Calculated properties

Ba4PbSn3O12 (Im-3m), neutral Li interstitial, 40-atom cell
functional: r2SCAN+SOC
calculated largest spacing between adjacent energy levels near the Fermi level: 0.902 eV
calculated HOMO-LUMO gap: 0.000 eV